## ordered Si0.25Ge0.75 (space group P-6m2), neutral Ge vacancy defect (site 3 of 3), periodic cell with 32 atoms
mBJ results
computed HOMO-LUMO gap: 0.000 eV

## ordered Sn0.25Ge0.625Si0.125 (space group I-4), Al incorporated on the Si sublattice, 1/4 substitution
RPBE results
computed HOMO-LUMO gap: 0.000 eV